Computed values

Within HISS, N_O in amorphous In-Zn oxide (In:Zn = 1:5) (O site with nearest neighbors before doping at 2.02, 2.04, 2.05 Å (Zn) and 2.30 Å (In), E$_{C}$ − E$_{F}$ = 0, energies referred to ½N$_{2}$ and ½O$_{2}$) (remark: a learned potential made the glass; not checked against measurements, and a related check on crystals missed; a single hole may be bound too weakly; one site in one model) is found to have an E^f (q = 0) of 4.79 eV.